First-principles data

[GGA-PBEsol] CdHg2BeS4 in #8: mean electron mass = 0.11 m_e
[GGA-PBEsol] B2Al2P3As in #156 (remark: doubtful): static permittivity = 11.2